Simulation summary

| formula | space group | case | functional | remark | Arrhenius activation energy of the basal-plane mass-transport diffusion coefficient of Ca (not the tracer coefficient) at 300 °C [eV] | log10[D_Ca (cm² s⁻¹)] for net mass transport, not tracer diffusion, at 100 °C, ⊥ c | log10[D_Ca (cm² s⁻¹)] for net mass transport, not tracer diffusion, at 300 °C, ⊥ c | log10[D_Ca (cm² s⁻¹)] for net mass transport, not tracer diffusion, at 400 °C, ⊥ c |
|---|---|---|---|---|---|---|---|---|
| Al4Ca | I4/mmm | stoichiometric crystal | PBEsol + transition-state theory with r2SCAN vibrations | the same calculation in r2SCAN missed its lab check on diffusion in compounds; a lower path may exist | 3.30 | -43.5 | -28.9 | -24.5 |